We ran r2SCAN+rVV10//rev-vdW-DF2 on the reaction Ru(Me-amd)2(CO)2* → Ru(Me-amd)2(CO)* + CO* on Ru(0001) precovered with 5.0 H per nm² (1.59 nm² cell, Me-amd: N,N'-dimethylacetamidinate) (remark: the same calculation in rev-vdW-DF2 missed its lab check on clean surfaces' barriers; the search may have missed a lower arrangement of the layer) and found that its activation energy (E_a) relative to the adsorbed reactant state is 0.69 eV, its energy of the activated complex relative to the reactant in the gas phase is -3.59 eV and its coverage-induced shift of the transition-state energy from its clean-surface value, both relative to the gas phase is 0.23 eV.